According to r2SCAN, monoclinic Nb₂VC₂ in C2/m has a phonon-limited resistivity at 300 K of 26.3 μΩ cm.